Task: estimate the r2SCAN+D4 result for lutetium carbide (Lu2C) [Fd-3m, no. 227].
Answer: B0 81 GPa

Task: estimate the a learned potential, harmonic, on a structure that the potential relaxed and DFT didn't result for Tl2CoTeO7 [Imma].
Answer: lowest zone-center optical phonon frequency (MLIP, imaginary shown as negative) 38 cm⁻¹, highest Γ-point phonon frequency without LO-TO splitting (machine-learning potential) 917 cm⁻¹, MLIP-predicted frequency of the softest cell-doubling mode (negative for an unstable mode) -43 cm⁻¹, imaginary soft-mode frequency from an ML potential (most negative value, 0 if none) -43 cm⁻¹ and highest phonon wavenumber calculated with a machine-learning force field 924 cm⁻¹

Task: estimate the r2SCAN result for the (001) facet of Na2CuBeAl3Si2 [Imm2, no. 44].
Answer: surface formation energy 0.28 J/m^2

Q: What does r2SCAN give for sodium yttrium carbide (NaYC) [I4/mmm, no. 139]?
A: The density is 2.99 g/cc and the E_coh per atom is 4.11 eV per atom.

Task: estimate the r2SCAN result for praseodymium tin sulfide (Pr2SnS5) [Pbam, no. 55] (remark: 4f moments left out).
Answer: total magnetic moment per atom 0.00 Bohr magnetons per atom

Task: estimate the r2SCAN+rVV10 result for ordered WSe0.5S1.5 [Pbcm, no. 57].
Answer: heat of formation -0.84 eV per atom

Task: estimate the r2SCAN+rVV10 result for magnesium scandium rhodium telluride (MgSc3Rh4Te4) [P-43m, no. 215].
Answer: G 49 GPa and elastic modulus (E) 130 GPa

Task: estimate the r2SCAN+rVV10 result for indium protactinium oxide (InPa3O8) [R-3m, no. 166].
Answer: B0 108 GPa

Task: estimate the r2SCAN+D4 result for WOS [R3m].
Answer: calculated band gap Eg 1.33 eV

Q: What does r2SCAN give for radium hafnium selenide (RaHfSe3) [Pnma, no. 62]?
A: The heat of formation is -1.88 eV per atom.

Task: estimate the r2SCAN result for ZnSc4Hf(AsO4)6 [Cm].
Answer: G 39 GPa and elastic modulus (E) 91 GPa

Task: estimate the r2SCAN result for Ti2Si2SbAs [P4mm].
Answer: cell volume per atom 16.9 Å^3/atom

Q: What does r2SCAN+rVV10 give for magnesium indium tin arsenide (Mg3In2Sn3As8) [P-42m, no. 111]?
A: The cell volume per atom is 27.6 Å^3/atom.

Q: What does PBEsol give for Hf9Si8N16 [C2/m, no. 12]?
A: The G is 83 GPa and the elastic modulus (E) is 214 GPa.

Q: What does BEEF-vdW give for a hydrogen interstitial defect (H_i) in intermetallic TiCoGa5 [P4/mmm, no. 123]?
A: The interstitial hydrogen binding energy is -1.01 eV, the volume occupied by a single inserted H atom is 3.6 Å^3 and the net cell magnetic moment change ΔM for one added H atom is 0.00 Bohr magnetons.

Q: What does r2SCAN give for the (100) facet of nickel zinc arsenide (NiZnAs) [Pnma, no. 62] (no spin)?
A: The vacuum work function is 4.28 eV.